Calculated properties

CsCl-type MgPd(1 1 0) slab (space group Pm-3m), 4.5 Å film by PBE => mean distance to the nearest neighbour 2.708 Å, distance between the film's outermost nuclei 2.543 Å, shortest distance between two atoms 2.708 Å
lautite (CuAsS) (space group Pnma), (1 0 0) face, 11.4 Å film by PBE => mean distance to the nearest neighbour 2.267 Å, distance between the film's outermost nuclei 9.643 Å, shortest distance between two atoms 2.221 Å
YAuGe (space group P63mc), (11-20) surface, 9.0 Å film by PBE => mean distance to the nearest neighbour 2.693 Å, distance between the film's outermost nuclei 7.104 Å, shortest distance between two atoms 2.612 Å
Sr<sub>2</sub>ZrTiO<sub>6</sub>(1 0 0) slab (space group I4/m), 11.2 Å film by PBEsol => mean distance to the nearest neighbour 2.042 Å, distance between the film's outermost nuclei 10.39 Å, shortest distance between two atoms 1.763 Å
Pd<sub>2</sub>BiSb(11-20) slab (space group P-6m2), 10.5 Å film by PBE => mean distance to the nearest neighbour 2.726 Å, distance between the film's outermost nuclei 8.576 Å, shortest distance between two atoms 2.634 Å
InAlN<sub>2</sub>(11-20) slab (space group R3m), 5.0 Å film by PBEsol => mean distance to the nearest neighbour 1.894 Å, distance between the film's outermost nuclei 3.618 Å, shortest distance between two atoms 1.809 Å
rock-salt GaN (space group Fm-3m), (001) surface, 12.8 Å film by PBE => mean distance to the nearest neighbour 2.118 Å, distance between the film's outermost nuclei 10.69 Å, shortest distance between two atoms 2.089 Å
Hf<sub>2</sub>CN(0 1 0) slab (space group Pmmn), 4.6 Å film by PBE => mean distance to the nearest neighbour 2.206 Å, distance between the film's outermost nuclei 2.358 Å, shortest distance between two atoms 2.168 Å
Cu<sub>2</sub>GaInO<sub>4</sub>(11-20) slab (space group P-3m1), 7.8 Å film by PBEsol => mean distance to the nearest neighbour 1.883 Å, distance between the film's outermost nuclei 6.614 Å, shortest distance between two atoms 1.815 Å
4Hc-TaSe<sub>2</sub>, 2D sheet, 1 layer by PBE+D3(BJ) => mean distance to the nearest neighbour 2.602 Å, height between the outermost atoms 3.364 Å, lattice constant a 3.438 Å
In<sub>2</sub>AsSb(11-20) slab (space group R3m), 8.9 Å film by PBEsol => mean distance to the nearest neighbour 2.693 Å, distance between the film's outermost nuclei 7.674 Å, shortest distance between two atoms 2.614 Å
SnSiO<sub>4</sub>(1 1 0) slab (space group C222<sub>1</sub>), 5.1 Å film by PBEsol => mean distance to the nearest neighbour 1.709 Å, distance between the film's outermost nuclei 2.930 Å, shortest distance between two atoms 1.617 Å